[rev-vdW-DF2] parallel bilayer of H-WTe2 on H-MoTe2 in AbA AbA stacking, atomic planes listed from the bottom, A/B/C for anions, layers strained to share one in-plane unit cell (remark: not checked against measurements; sensitive to the choice of valence shells): ΔE relative to AbA BcB stacking = 89.19 meV per unit cell, interlayer gap Δz between the interfacial atomic planes = 4.173 angstrom
[ωB97M-V/SMD//B3LYP-D4] H₃PO₄-induced splitting of the Si–N bond in a water-solvated silicon nitride cluster (Si(NH₂)₂F-NHSiH₃), 4 additional explicit H₂O, etchant at 1 mol L⁻¹, associative reaction path (remark: this method missed its lab check; probably overstates the barrier, as another protonated group would leave first; ωB97M-V's Si-N barriers are far below those from measured etch rates): overall free-energy barrier ΔG‡ (25 °C, largest climb from the reactants or any earlier minimum) = 34.6 kJ mol⁻¹, log10 k (Eyring, per bond, k in s⁻¹, 25 °C, 1 M etchant) = 6.7
[PBE0-D3(BJ)/SMD//B3LYP-D4 with 12 explicit outer waters] aqueous-phase ligand exchange equilibrium [Ru(C₂H₃N₃)(H₂O)₅]³⁺ + C₂H₃N₃ ⇄ [Ru(C₂H₃N₃)₂(H₂O)₄]³⁺ + H₂O, ligand, in any protonation state: 1,2,4-triazole (remark: the same calculation in ωB97M-V/SMD missed its lab check; the method's mean absolute error on like measurements is 2.2 log units): base-10 logarithm of the binding constant K at 25 °C = 6.6
[r2SCAN+rVV10] polar Pca2₁ phase of ZrO₂ with 6.25 cat.% Y and compensating vacancies on 1.56% of O sites, (001) film, -1% biaxial strain, one Zr₃₀Y₂O₆₃ SQS (remark: not checked against measurements): lattice parameter a = 5.228 angstrom, lattice parameter b = 5.026 angstrom, unit-cell dimension along the c axis = 5.146 angstrom